Simulation summary

SnGeSi₁₄ in Amm2
functional: GGA-PBE
directionally averaged hole effective mass (harmonic mean): 0.200 m_e
mixing energy relative to GeSi₇ and SnSi₇ in the I4̄2m structure: 4.023 meV per atom